According to DFT (PBEsol), Sr<sub>2</sub>Cu<sub>2</sub>SiGe (P-6m2) has a density of states N(E) averaged over approximately E<sub>F</sub> ± 0.2 eV of 0.752 states/eV per atom, an arithmetic mean of the Voigt and Reuss shear moduli of 29.69 GPa, a polycrystalline Young's modulus (Hill) of 76.72 GPa, an elastic stiffness constant C<sub>11</sub> of 113.5 GPa, an elastic stiffness constant C<sub>12</sub> of 65.40 GPa and an elastic stiffness constant C<sub>13</sub> of 30.11 GPa.

At the DFT-LDA level, the V-W compound V<sub>3</sub>W<sub>2</sub> (R-3m) shows a density of states N(E) averaged over approximately E<sub>F</sub> ± 0.2 eV of 0.976 states/eV per atom.

At the r2SCAN+rVV10 level, Sn<sub>2</sub>S<sub>2</sub>SeTe (P3m1) (uniaxial [1-100] strain of +0.5%) shows a density of states N(E) averaged over approximately E<sub>F</sub> ± 0.2 eV of 0.186 states/eV per atom.

In experiments on Au (Fm-3m), the plasma energy is 8.83 eV (optical constants). At the DFT-LDA level, fcc gold shows a density of states N(E) averaged over approximately E<sub>F</sub> ± 0.2 eV of 0.292 states/eV per atom, an average Fermi velocity of 13.19 10⁵ m/s, a free-carrier plasma energy averaged over all directions of 8.796 eV and a directionally averaged resistivity–mean free path product of 8.496 10⁻¹⁶ Ω m².

At the GAM level, the Hf-Ti-Sn compound HfTi<sub>2</sub>Sn (Pmmm) shows a density of states N(E) averaged over approximately E<sub>F</sub> ± 0.2 eV of 1.147 states/eV per atom, an average Fermi velocity of 2.488 10⁵ m/s, a free-carrier plasma energy averaged over all directions of 3.488 eV and a directionally averaged resistivity–mean free path product of 13.01 10⁻¹⁶ Ω m².

At the DFT (PBEsol) level, Na4In2PSb (Amm2) shows a density of states N(E) averaged over approximately E<sub>F</sub> ± 0.2 eV of 0.498 states/eV per atom.

According to optB88-vdW, the Hf-Zn-In compound Hf<sub>3</sub>Zn<sub>2</sub>In (P4/mmm) has a density of states N(E) averaged over approximately E<sub>F</sub> ± 0.2 eV of 0.779 states/eV per atom.

According to MN15-L, calcium platinum silver germanide (CaPtAgGe<sub>2</sub>) (I-4m2) has a density of states N(E) averaged over approximately E<sub>F</sub> ± 0.2 eV of 0.435 states/eV per atom.